Bi4Te3S3 (Pmn21, #31); PET-OMAD-S+D3(BJ) (machine-learned potential); lowest zone-center optical phonon frequency (negative if imaginary) 21.95 cm⁻¹
BaCaN4 (C2, #5), -2% equibiaxial strain in (001); PET-OMat-S (machine-learned potential) (remark: without LO-TO splitting); highest optical phonon frequency at Γ 1597 cm⁻¹
Ba2CaF6 (Immm); DFT (r2SCAN) (remark: doubtful); hole conductivity effective mass (directional harmonic mean) 4.539 m₀
BaSnSeO6 (P312, #149); hybrid DFT (HSE06); theoretical band gap 4.20 eV
ScIr2Al3 (P6/mmm, #191); LAK; cell volume per atom 16.4 Å³ per atom
NaGaH4 (F-43m, #216); r2SCAN+D4; hole conductivity effective mass (directional harmonic mean) 0.805 m₀
α-TiAu; hybrid DFT (HSE06); DOS within ~0.2 eV of EF 0.401 states/eV per atom; mean carrier speed at the Fermi energy 5.574 10⁵ m/s
HfZrMo4 (F-43m), on the lattice of HfZrCo4; DFT (PBEsol); lowest zone-center optical phonon frequency (negative if imaginary) 148.9 cm⁻¹
Co5Al (Cmmm, #65); EAM (force field) (remark: without LO-TO splitting); highest optical phonon frequency at Γ 331 cm⁻¹
MoAu6Zn (P4/mmm); DFT (PBEsol) (remark: without LO-TO splitting); highest optical phonon frequency at Γ 161 cm⁻¹
stannite-type Cu2CdSnS4, at 3 gigapascals; DFT-LDA; lowest zone-center optical phonon frequency (negative if imaginary) 56.26 cm⁻¹
LaRh2B2O (I4/mmm, #139); DFT (PBEsol); elastic modulus C33 318.3 GPa; elastic modulus C44 91.98 GPa; isotropic Poisson ratio (VRH) 0.297; longitudinal wave speed cL in a polycrystal 6.281 km/s; shear sound speed (polycrystalline) 3.373 km/s; Debye temperature derived from elastic moduli 484.4 K